Compound & Space group & System & Method & Result \\
\hline
hexagonal B$_{6}$Gd$_{2}$Rh$_{9}$ & P6/mmm & - & PBE+U & cell length a 5.618 Å; unit-cell parameter c 8.558 Å \\
orthorhombic Cd$_{2}$MnSeTe$_{2}$ & Imm2 & -3% biaxial strain in the (001) plane, other dimensions held & r2SCAN meta-GGA & net magnetic moment μ 0.83 μ_B/atom \\
orthorhombic Al$_{4}$Cu$_{2}$NiPt & Pmmm & -1% biaxial strain in the (001) plane & r2SCAN meta-GGA & mean atomic volume 12.9 Å3/atom \\
orthorhombic GeHfS$_{8}$Zr$_{2}$ & Pmm2 & - & DFT (PBEsol) & theoretical density 4.909 g/cm³; average nearest-neighbor distance ⟨d$_{NN}$⟩ 2.605 Å; cell length a 4.541 Å; b-axis length 6.261 Å; unit-cell parameter c 8.210 Å; ⟨d⟩ from the Ge site to its 8 NNs 2.718 Å \\
trigonal ordered Si$_{0.5}$Ge$_{0.5}$ & P3m1 & +2% biaxial strain in the (10-10) plane, other dimensions held & GFN1-xTB (tight binding) & energy relative to the unstrained structure 9.883 meV per atom; average in-plane normal stress (+ tensile, − compressive) 3.239 GPa \\
ZnAl2O4 spinel & Fd-3m & - & CHGNet 0.3.0 (machine-learned potential) & polycrystalline P-wave velocity 7.855 km/s; polycrystalline shear wave velocity 3.925 km/s; Debye temperature derived from elastic moduli 613.4 K \\
tetragonal GaHgInTe$_{4}$ & I$\bar{4}$ & +1.5% biaxial strain in the (001) plane & DFT (PBE) & hole effective mass m$_{h}$* harmonically averaged over directions 0.169 m_e; energy relative to the unstrained structure 1.272 meV per atom; average in-plane normal stress (+ tensile, − compressive) 0.376 GPa \\
rhombohedral ordered CdS$_{0.5}$Se$_{0.5}$ & R3m & - & PBEsol+D3(BJ) & calculated minimum direct band gap 0.469 eV \\